First-principles data

compound, space group, functional, rigidity modulus [GPa], Young's modulus (Y) [GPa]
CoNi4, R-3m, DFT-r2SCAN, 106, 273
FeNiCuGe2, P3m1, DFT-r2SCAN, 54, 142
W5Ge3, I4/mcm, DFT-r2SCAN, 97, 259
Ti3Re2OsSi3, Amm2, DFT-r2SCAN, 139, 349
ZnInON, Pca21, r²SCAN+rVV10, 46, 124
Ra3LaO4, C2/m, DFT-r2SCAN, 38, 97
BaPt6B4, P-3m1, DFT-r2SCAN, 40, 113
CoGeTe, Pbca, DFT-r2SCAN, 87, 207